Simulation summary

According to DFT-PBEsol, HfSe4 [P4/mcc] has a bulk modulus of 38 GPa. At the HISS level, Pt5NiGeSi2 [I-4m2] shows a density of states within about 0.2 eV of the Fermi level of 0.223 states/eV per atom. At the PET-OMat-S (machine-learned potential) level, a (001)-oriented MgSc3In surface [Cmcm] (9.3 Å film) shows a surface energy of 1.04 J/m2. According to r²SCAN+SOC, a (010)-oriented WPt5 surface [Cmmm] (11.7 Å film) has a work function of 5.12 eV. At the DFT-r2SCAN level, a (110)-oriented Y5RuIr4 surface [P4/mmm] (4.8 Å film) shows a mean distance to the nearest neighbour of 2.736 Å, a distance between the film's outermost nuclei of 2.758 Å and a shortest distance between two atoms of 2.593 Å. At the DFT (LDA) level, a (100)-oriented film of HfAu4Ga (about 7 Å thick ({110} on the underlying tetragonal axes), with Pd for the outermost Au) shows a density of states within about 0.2 eV of the Fermi level of 0.475 states/eV per atom. According to DFT-HSE06, a (100)-oriented Cs2CuMnCl6 surface [I4/mmm] (7.2 Å film) has a net magnetic moment of 0.40 μB/atom. According to DFT-HSE06, a (110)-oriented CaY4Rh5 surface [P4/mmm] (9.6 Å film) (remark: doubtful: it includes the strain energy of another functional's geometry) has a surface energy of 1.33 J/m2. At the DFT-r2SCAN level, Ag substituting for Cu in CoCuF6 [C2/m] (1 in 4) shows a largest spin moment on one atom of 3.205 μB. According to DFT-PBEsol, ZrTaSi [P4/nmm] (remark: doubtful) has a density of states within about 0.2 eV of the Fermi level of 0.398 states/eV per atom. According to PBEsol+D3, a (010)-oriented Na4TlI5 surface [Immm] (13.2 Å film) has an electron affinity of 2.03 eV. At the DFT-r2SCAN level, ScF3 [Pm-3m] (remark: doubtful) shows a mean electron effective mass of 1.65 m_e. At the DFT-HSE06 level, orthorhombic perovskite BaTiO3 shows a theoretical widest gap near the Fermi level of 3.744 eV and a theoretical gap between filled and empty levels of 3.744 eV. In the lab, BaTiO3 (tetragonal, P4mm) shows a band gap of 3.2 eV (approximate). According to DFT-PBEsol, a (001)-oriented OsSbTe surface [P2_1/c] (9.2 Å film) has a work function of 4.67 eV. At the rev-vdW-DF2 level, a 2D slab of HfSn2PtSe8 [Cm] (1 layer) shows an ionization energy of 5.91 eV. At the mBEEF level, a (10-10) film of MgPd3Cu2 (about 7 Å thick ({211} on the underlying cubic axes)) (remark: doubtful) shows a work function of 4.66 eV. According to DFT-PBEsol, a (010)-oriented Hf2CuGe2 surface [C2/m] (7.6 Å film) has a surface energy of 2.14 J/m2. At the PET-OMat-S (machine-learned potential) level, a (010)-oriented GeSi3C3Sn surface [Amm2] (6.9 Å film) shows a surface energy of 1.33 J/m2. At the mBEEF level, the point defect Cl_{O} in Ra2CaPtO6 [Fm-3m] (1 in 24) shows a density of states within about 0.4 eV of the Fermi level of 0.657 states/eV per atom. According to DFT-r2SCAN, a (101)-oriented TiVZn4 surface [P4/mmm] (10.6 Å film) has a surface energy of 1.86 J/m2. At the mBEEF level, a neutral H interstitial in BaIrSbO6 [P312] (27-atom cell) shows a net spin moment of the cell of 5 μB and a largest spin moment on one atom of 1.098 μB. According to DFT-HSE06, the point defect Vac_{Pd}[0] (4-fold site) in Pd6Ge2S [P31m] (27-atom cell) has a density of states within about 0.4 eV of the Fermi level of 0.313 states/eV per atom. At the BLYP level, a (110)-oriented β-PtO2 surface [Pnnm] (9.5 Å film) shows a work function of 6.41 eV. At the DFT-PBEsol level, the point defect Co_{Fe} in FeGe2 [I4/mcm] (1 in 8) shows a density of states within about 0.4 eV of the Fermi level of 0.547 states/eV per atom, a spin polarisation near the Fermi level of -27.40 %, a net spin moment of the cell of 6.792 μB and a largest spin moment on one atom of 1.383 μB. At the N12-SX level, Li5AgO4 [C2/m] shows a theoretical band gap of 3.36 eV. At the WC level, a (100) film of Pb4CdTe5 (about 8 Å thick ({322} on the underlying cubic axes), with S for the outermost Te) shows a theoretical smallest direct gap of 0.521 eV. According to OFR2, Ni3P [Cmcm] (remark: doubtful: it includes the strain energy of another functional's geometry) has a formation energy of -0.42 eV/atom. When Ni3P (I-4) is measured, the formation enthalpy is -52.57 kcal/mol (298 K). At the DFT-PBEsol level, the point defect P_{Se} in CoSe [R3m] (1 in 15) shows a substitution energy of -0.40 eV. According to DFT-PBEsol, the (100) surface of Fe7Si [I4/mmm] (3.9 Å film) has a net magnetic moment of 2.07 μB/atom. At the DFT-r2SCAN level, the point defect Al_{i}[0] in BaAgAlH6 [F-43m] (36-atom cell, from the pure elements) (remark: doubtful: it includes the strain energy of another functional's geometry) shows a formation energy of 1.52 eV. At the DFT-r2SCAN level, Nb substituting for Cr in CrIr3 [Pm-3m] (1 in 8) (remark: doubtful) shows a net spin moment of the cell of 10.02 μB. According to SevenNet-0 (machine-learned potential), ScAuAg [P4/mmm] (remark: without LO-TO splitting) has a highest zone-center phonon frequency of 207 cm-1.